When in-plane Mo diffusion at the Rh(111)/TiN(111) coincidence interface (N-terminated TiN) (16:13 surface unit cells, twist angle 13.9°, in-plane strain in TiN of -0.4% and -0.4%) is calculated with r²SCAN (remark: this method missed its lab check; an idealized interface), the migration barrier of the pair of substitutional Mo and a vacancy on Rh sites (along [-101]) is 2.07 eV and the migration barrier of the pair of substitutional Mo and a vacancy on Rh sites (along [1-21]) is 2.07 eV.